{"formula": "SiMe3(OMe) adsorbed on bare monoclinic HfO2(-111)", "case": "coverage 0.76 per nm², intact", "xc": "r²SCAN+rVV10", "length of the shortest adsorbate-to-surface O-Hf bond [Å]": 2.33, "maximum change in Si–O bond length upon adsorption [Å]": 0.047, "maximum change in C–O bond length upon adsorption [Å]": 0.038, "maximum change in Si–C bond length upon adsorption [Å]": -0.017}